Simulation summary

Cmc21 Si2N2O(110) on R-3m CdCN2(01-12) by r²SCAN+rVV10 -> interfacial work of separation 1.60 J/m^2, shortest distance across the interface 1.78 Å, interfacial dipole energy 1.54 eV
film of AlInAs$_{2}$ (001) [P$\bar{4}$m2] [zincblende (100)] on SrO (100) [Fm$\bar{3}$m] by r²SCAN+rVV10 -> interfacial work of separation 0.824 J/m^2, shortest distance across the interface 2.19 Å, interfacial dipole energy 2.35 eV
film of Mg (0001) [P6$_{3}$/mmc] on Hf$_{5}$Si$_{3}$ (0001) [P6$_{3}$/mcm], fit 2 by r²SCAN+rVV10 -> interfacial work of separation 2.23 J/m^2, shortest distance across the interface 2.73 Å, junction contact potential 0.731 eV
film of InGa$_{3}$N$_{4}$ (010) [Cm] [wurtzite (11-20)] on Cu$_{2}$ZnSnS$_{4}$ (100) [I$\bar{4}$] by r²SCAN+rVV10 -> interfacial work of separation 1.35 J/m^2, shortest distance across the interface 1.78 Å, interfacial dipole energy -0.608 eV
K (110) on a TiAl-terminated antiperovskite-structured Ti$_{3}$AlC (001) substrate by r²SCAN+rVV10 -> interfacial work of separation 0.750 J/m^2, effective work of adhesion min(W$_{sep}$, 2γ_metal) 0.265 J/m^2, Young contact angle θ$_{Y}$ 0 deg, interface spacing 3.22 Å
Pmmn Cu3Al(100) on P-3m1 TiTe2(0001) by r²SCAN+rVV10 -> interfacial work of separation 0.754 J/m^2, shortest distance across the interface 2.56 Å, junction contact potential -0.0757 eV
film of LaRhO$_{3}$ (100) [Pnma] on SiC (110) [F$\bar{4}$3m] by r²SCAN+rVV10 -> interfacial work of separation 4.32 J/m^2, shortest distance across the interface 1.64 Å, interfacial dipole energy -1.11 eV
film of MoSi$_{2}$ (001) [I4/mmm] on HfZrO$_{4}$ (001) [P$\bar{1}$] [baddeleyite (001)], fit 2 by r²SCAN+rVV10 (remark: this method failed a lab check: work of separation) -> interfacial work of separation 1.59 J/m^2